Crystal	Space group	Method	Calculated band gap [eV]
monoclinic WICl3	C2/c, no. 15	DFT-HSE06	1.13
InGa2UBr8	P2/m	r2SCAN+rVV10	0.08